DFT results

RuBiAs (space group P21/c) was studied in r2SCAN meta-GGA, where its elastic shear modulus equals 42.2 GPa, its Young's modulus equals 112 GPa, its Poisson's coefficient ν equals 0.33, its D_calc equals 10 g/cm³, its modulus of hydrostatic compression equals 110 GPa and its universal anisotropy equals 0.98.